First-principles data

fergusonite yttrium niobate (C2/c, no. 15), lead atom occupying a niobium lattice site (Pb_Nb), substitution level 1/4; r2SCAN; substitutional energy: 9.44 eV
AlHf2Si2 (Immm, no. 71); r2SCAN+rVV10+SOC; volume per atom: 16.5 Å³/atom
Cu3AlS4 (I-42m), neutral Al-on-Cu antisite (site 1 of 2), 40-atom cell; r2SCAN+D3(BJ)-ATM; density of states N(E) averaged over approximately EF ± 0.4 eV: 0.561 states/eV per atom
TlO3Cl (R3m), (11-20) surface, 6.0 Å film; r2SCAN; γ_surf: 0.16 J/m^2
HgAg2GeSe4 (I-42m, no. 121), (100) facet, thickness t = 8.8 Å; HISS+SOC; ionization potential (IP): 6.47 eV
ZnCa (P63/mmc, no. 194); LDA; density of states N(E) averaged over approximately EF ± 0.4 eV: 0.725 states/eV per atom
copper selenate (C2/c, no. 15), tellurium atom occupying a selenium lattice site (Te_Se), substitution level 1/6; r2SCAN; net spin magnetic moment per cell: 6 μB; largest local spin magnetic moment μ_spin: 0.696 μB
α-strontium uranate; r2SCAN (remark: doubtful); mh* (harmonic average over directions): 1.494 m_e
Al3Cu (R-3m, no. 166), mercury atom occupying an aluminum lattice site (Hg_Al) (site 1 of 4), substitution level 1/24; r2SCAN; density of states N(E) averaged over approximately EF ± 0.4 eV: 0.346 states/eV per atom
Ag2Ba2Se3 (P-1, no. 2), neutral selenium-site vacancy (V_Se) (3-fold site), 28-atom simulation cell; HSE06; theoretical max. energy gap near EF: 1.944 eV; theoretical gap between the highest occupied and lowest unoccupied levels: 1.944 eV
Ni2HfSi2 (I4/mmm, no. 139), manganese atom occupying a silicon lattice site (Mn_Si), substitution level 1/10; r2SCAN; a-axis length: 3.729 angstrom; lattice parameter c: 9.698 angstrom; ⟨dNN⟩ (dopant site, 5-fold coordination): 2.328 angstrom; lattice volume change on a per-atom basis: 1.040 %
Zr2HfN (R-3m, no. 166), (11-20) facet, thickness t = 8.0 Å; PBEsol; electron work function: 3.17 eV